Simulation summary

LiMg4CrF12 (space group P21212) by r²SCAN -> shear modulus μ 50 GPa, Young's modulus E 127 GPa